Simulation summary

Q: What does RPBE give for the jump of one solute Fe atom into a neighboring Al vacancy in Al [Fm-3m] (2.83 Å jump with fractional vector 0, 0.5, 0.5) (remark: not checked against measurements)?
A: The migration barrier is 1.11 eV.

Task: estimate the DFT-r2SCAN result for the jump of one solute W atom into a neighboring Ag vacancy in Ag [Fm-3m] (2.9 Å jump with fractional vector 0, 0.5, 0.5) (remark: not checked against measurements; sensitive to the k-points; not relaxed in its magnetic state).
Answer: migration barrier 0.90 eV